| compound | symmetry | system | method | remark | result |
|---|---|---|---|---|---|
| substitutional Co on the Ru sublattice at the Σ7 (321)/[-111] STGB in CsCl-type RuAl | - | solute coverage of one atom per 1.00 nm² | r2SCAN | not checked against measurements; the host has moments that may be an artifact | solute-induced change in the work of separation per solute atom in the Rice-Wang model, lowest-energy site on either fracture surface (negative = embrittling) -0.17 eV; Δ(2γ_int), solute at its most stable site on either fracture surface -0.03 J/m^2; segregation energy at the free surface for the solute in its preferred site on either fracture surface, zero at a substitutional site in bulk RuAl (negative = segregates) -0.63 eV |
| hexagonal La2O3 | P-3m1 | Cr on La's site, charge 0, spin 3/2, about Cs symmetry, nucleus: La with 7 O at 2.37 to 2.77 Å, 3.89 Å from the atom with the most spin, mean of 2 alike | PBEsol on HSE06 geometries | hardly checked against measurements for such a metal; the isotropic part lacks core polarization | isotropic hyperfine constant a_iso of ¹³⁹La -2.02 MHz; anisotropic HF constant b of ¹³⁹La (defined by A∥ = a + 2b) 0.32 MHz |
| β-Si₃N₄(0001) with surface group densities of 6.0 nm⁻² for NH₂ and 6.0 nm⁻² for NH | - | etch step (*N)2Si(OH)2 + HF(g) → (*N)SiF(OH)2 + *NH (HF breaking the Si-N back bond; once the site has reacted with 1 H2O; the site also has a dative bond to *NH2), simulation box with 1.50 nm² in-plane area | HSE06-D3(BJ)//r2SCAN+rVV10 with a CCSD(T) cluster correction | not checked against measurements; includes the relief of any strain from the step before; other bonds change too | energy of reaction (infinitely separated reactants to product) -1.79 eV |
| threefold-coordinated Ga atom with one dangling bond and three N neighbours, near the interface between Al₂O₃ and Al₀.₂₅Ga₀.₇₅N(0001) | - | 0.9 Å into the Al0.25Ga0.75N from interface 1, the Ga face, (0001), of Al0.25Ga0.75N against Al2O3, total charge 0, reaction: among the atoms of Ga-F + H2O, a step that breaks Ga-F, O-Al, Al-F and O-H and forms O-H, Al-O and Al-F | r2SCAN + harmonic transition-state theory | one path at one site in one model; a more direct path may be much lower; only H's modes are counted; no tunnelling; not checked against measurements | factor by which the reverse reaction is faster with hydrogen than with deuterium at 125 °C 1.2; factor by which the reverse reaction is faster with hydrogen than with deuterium at 400 °C 1.2 |
| ScAl7N8 | Cm | Mn on Sc's site, an ordered alloy | r2SCAN with HSE06 band edges | such peaks were too low in GaN; this method missed its lab check on levels | luminescence band maximum for radiative capture of a hole by the defect with charge -1 2.17 eV |
| (0001) face of wurtzite-structure ZnO after hydroxylation, carrying 5.6 OH bridges per nm² | - | Sn atom (in C2H7O3Sn; bonded to 3 O, and to 2 O of the surface) of the adsorbed product of the step O-Sn(OMe)3* + H2O → O-Sn(OH)(OMe)2* + MeOH (earlier: Sn(OMe)4 monomer binds at O-H and loses OMe as MeOH), adsorption density 0.92 nm⁻² | PBEsol ΔSCF on r2SCAN+rVV10 geometries | its lab check passed, but had no case like this; the slab has an unscreened polarization field; the slab's own field lowers the top's lines by roughly 0.2 eV against the substrate's; its calibration, in a metal, may not carry over; the product may have lower forms | Sn 3d5/2 core ionization energy (relative to the vacuum level of the surface with no adsorbate, calibrated using one experimental peak) 489.51 eV |
| homogeneous gas reaction in which Sn(CH₃)₂Cl₂ and Al(CH₃)₃ swap ligands to yield Sn(CH₃)₃Cl and Al(CH₃)₂Cl | - | - | ωB97X-D3(BJ) | - | ΔS‡ (298 K, 1 bar, singlet path, vs. separated reactants) -193.4 J/(mol K); change in zero-point energy on going from the free reactants to the singlet transition state 7.4 kJ mol⁻¹ |
| the reaction Rh(C2H4)2(acac)* + O* → Rh(CH3C(O)CHC(CH2)O)(C2H4)2* + OH* on Rh(111) precovered with 7.6 O per nm² | - | 1.57 nm² cell, acac: acetylacetonate | harmonic transition-state theory on RPBE//rev-vdW-DF2 | the layer has a lower arrangement that the search missed; the layer rearranges into a higher form than its reference, and a lower one may exist; the search may have missed a lower arrangement of the layer; may be too fast, as any rise to the separated fragments isn't counted | base-10 logarithm of the per-site forward rate constant in s⁻¹ at 200 °C and unit coverages -12.5; base-10 logarithm of the per-site forward rate constant in s⁻¹ at 300 °C and unit coverages -8.4; base-10 logarithm of the per-site forward rate constant in s⁻¹ at 400 °C and unit coverages -5.5 |
| antipolar orthorhombic (Pbca) Hf₀.₅Zr₀.₅O₂ doped with 6.25 cat.% Ca, charge-compensated by oxygen vacancies on 3.12% of the O sites | - | in-plane cell vectors of the polar phase's (111) plane scaled by +2% biaxial strain, own orientation of lowest energy, one special quasi-random Hf₁₅Zr₁₅Ca₂O₆₂ cell | HSE06 on r2SCAN+rVV10 geometries | not checked against measurements | computed Eg (counting any defect levels) 5.2 eV |
| interstitial N near the interface of amorphous HfO2 on amorphous InGaZn4O7 | - | 0.6 Å into the amorphous HfO2 from interface 2, bonded to 3 O at charge +5, bonded to 1 Hf + 1 In + 1 O + 1 Zn at charge -1 | TASK | one site in one model; a metastable level in HSE06; includes a wider rearrangement of the stack; the same calculation in HSE06 missed its lab check | Fermi level above the amorphous InGaZn₄O₇ VBM at which charge states +1 and 0 have equal formation energy 1.97 eV |
| 4H-silicon carbide | - | hydrogen–silicon defect pair (Hᵢ–Si_C), h configuration on the C sublattice, M(q = +1) = 0 μ_B, M(q = 0) = 1 μ_B, with the q = +1 state metastable | r2SCAN | one charge is never the lowest (negative U); such values missed their lab check | energy released on relaxing charge state +1 from the equilibrium geometry of charge state 0 to its own 0.85 eV |
| amorphous indium gallium zinc oxide with an atomic ratio of In:Ga:Zn = 1:3:2 | - | O atom (bonded to 1 In and 2 Zn; 2.73 Å from the defect) at an O vacancy holding one H (charge -1; as H on metal; the missing O was bonded to 2 In, 1 Ga and 1 Zn; nearest metals Ga at 2.1 Å, In at 2.2 Å, Zn at 2.2 Å, In at 2.4 Å and Zn at 3.2 Å) | LAK on r2SCAN geometries | such values missed their lab check; a learned potential made the glass; it may ionize in a larger cell; metals trap two of the electrons, and in HSE06 such forms are almost never as stable as charge +1 | ¹⁷O C_Q 5.56 MHz |
| bare rutile TiO₂(110) | - | reaction H2 → H* + H* (dissociative adsorption), slab model with a 1.15 nm² lateral cell | r2SCAN+rVV10 | this method missed its lab check on barriers; sensitive to the slab's thickness | activation barrier relative to the adsorbed state 0.80 eV; relative energy of the transition state (zero = separated reactants) 0.61 eV; overall barrier height, largest energy difference between any state and a later, higher one 0.80 eV |
| silicon-rich hydrogenated amorphous silicon nitride (SiN:H) with 13% H (modelled as Si52N56H16) | - | reaction Si-H + H2 → Si-H + H2 of one molecule with one Si-H bond, at one 1.49 Å bond picked for a low transition state, with the attacked Si bonded to 1 H, 2 N and 1 Si, and the leaving H to 1 Si | r2SCAN on r2SCAN+rVV10 geometries | barely checked against measurements; the glass is a bond-switching model; other bonds change too; probably about 0.2 eV too low, to judge by coupled cluster on molecules | relative TS energy ΔETS (w.r.t. the gas-phase reactant and guest-free glass) 1.91 eV; energy barrier relative to the most stable pre-reaction complex at the bond 1.91 eV |
| bixbyite yttrium oxide | - | zinc on the yttrium site (ZnY), charge 0, spin 1/2, on the Y site with 6 O at a mean 2.28 Å, about C1 symmetry, nucleus: O with 4 Y at 2.26 to 2.37 Å, 2.79 Å from the atom with the most spin | PBEsol on HSE06 geometries | a lower, rearranged state exists | a_iso(¹⁷O) -10.4 MHz; anisotropic part b of the ¹⁷O hyperfine interaction (A∥ = a_iso + 2b) -18.4 MHz; ∫(ρ↑ − ρ↓) dV over the atom's Voronoi cell 0.120 electrons |
| tantalum hemicarbide | P-3m1 | N at a vacancy trap on the C sublattice | PBEsol on rescaled r2SCAN geometries | not checked against measurements | log10 of the vacancy-to-host-atom ratio at which half of the nitrogen is trapped at 100 °C -40.1; log10 of the vacancy-to-host-atom ratio at which half of the nitrogen is trapped at 400 °C -22.5; log10 of the vacancy-to-host-atom ratio at which half of the nitrogen is trapped at 800 °C -14.3 |
| amorphous InGaO_x (In/Ga = 1/5) | - | 14 non-hydroxyl O atoms (those within 4 Å of the defect) at interstitial H (charge -1; as a hydroxyl; nearest metals Ga at 2.3 Å, Ga at 2.8 Å, Ga at 2.8 Å, Ga at 2.8 Å and Ga at 3.2 Å) | r2SCAN | not checked against measurements; a learned potential made the glass; the structure isn't a minimum in HSE06; metals trap two of the electrons, and in HSE06 such forms are almost never as stable as charge +1; without the cell's charged background, about 0.2 eV higher per unit of positive charge | average initial-state O 1s core-level binding energy shift relative to the same atoms in the defect-free structure -0.11 eV |
| dissociation of adsorbed TaBr into adsorbed Ta and Br on the Si-terminated TaSi₂(10-12) surface precovered with 3.9 Cl per nm² | - | slab area 1.53 × 10⁻¹⁴ cm² per cell | optB88-vdW//rev-vdW-DF2 | the same calculation in rev-vdW-DF2 missed its lab check on clean surfaces' barriers; only an estimate, as no saddle converged | coverage-induced shift of the transition-state energy from its clean-surface value, both relative to the gas phase 0.48 eV |
| the aqueous cleavage of the In-P bond of In(OH)2(H2O)-PH2 (a cluster model of InP) by acid hydrolysis with H3O⁺ | - | 6 further explicit waters, etchant at 1 mol/L, hydrolysis | PBE0-D3(BJ)/SMD//B3LYP-D4 | this method missed its lab check; the metal has fewer neighbors than in many solids, so may react far more easily than its film; the metal may hold too few waters; ωB97M-V's barriers on metals are below measured ones | Δ‡G at 25 °C (greatest increase from the reactants or any preceding local minimum) 67.4 kJ mol⁻¹; log10 of the reaction rate per bond in 1/s from the Eyring equation at 25 °C with 1 M etchant 1.0 |
| Ti2AlN | P63/mmc | Bi migration by the vacancy mechanism, on Al's site, paired with a vacancy of Al | r2SCAN | not checked against measurements | Eb(solute–vacancy), with Eb > 0 for attraction 0.51 eV |
| P-4m2 phase of InAlP₂ in which beryllium substitutes for 12.5% of the aluminum atoms (1.4×10²¹ dopants per cm³) | - | long-range-ordered alloy, regularly spaced neutral dopants, constrained to the pristine r2SCAN cell, no SO coupling | r2SCAN | the same calculation in HSE06 missed its lab check | optical mass for E ∥ c in the rigid-band model of the undoped crystal at matched hole density 0.723 m_e; optical mass m*_opt normal to c (undoped host, rigid bands, same hole concentration) 0.680 m_e |
| hydroxylated α-Al2O3(0001), with 15.3 bridging OH per nm² | - | band of the symmetric C-H stretch of CH3 bonded to C (2 modes per cell) at the reacting site after the step Ru(dmbd)(CO)3 → Ru(dmbd)(CO)2* + CO (dmbd = 2,3-dimethylbutadiene), 1.4 nm² cell | r2SCAN+rVV10 | such values missed their lab check in r2SCAN+rVV10; the product may have lower forms | harmonic freq. (intensity-weighted avg.) 3013 cm-1; Morse-corrected vibrational frequency 2885 cm-1; harmonic frequency ω of the deuterated analog (D for H) 2169 cm-1 |
| gas-phase oxygen atom transfer reaction Ru(CO)₃ + N₂O → RuO(CO)₃ + N₂ | - | - | ωB97M-V//ωB97X-D3(BJ) | this method missed its lab check on activation energies; spin-contaminated; a far lower saddle may exist | ΔH‡(298 K) relative to separated reactants on the singlet surface -9.5 kJ mol⁻¹ |
| a free-standing (100) film of 6 cation layers cut from polar orthorhombic (Pca21) Hf0.5Zr0.5O2 | - | polar axis c, Hf and Zr in alternate planes, 1×2 cell, bare, doped with 2 Nd for Hf and 1 O vacancy per 51 Å² cell, dopants in the outermost cation layer at the face with the lower vacuum level before doping | r2SCAN+rVV10 | not checked against measurements; the doped film is only metastable | E_sol, Nd from hexagonal Nd₂O₃, monoclinic HfO₂ given off -0.212 eV per Nd; change in the vacuum-level step ΔE_vac due to doping (high-E_vac minus low-E_vac surface, labeled before doping) 1.69 eV |